First-principles data

regular Si-Si bond + F near the SiO2/Si(001) interface (model 3), 1.6 angstroms inside the silicon from interface 1 / HSE06 (remark: one site in one model; shallow levels aren't counted; the passivant doesn't stay bonded at the defect; the defect moves or rebonds away from this site) / q(EF = E_VBM), Si 1 e / defect charge state with the Fermi level at the Si conduction band edge -1 e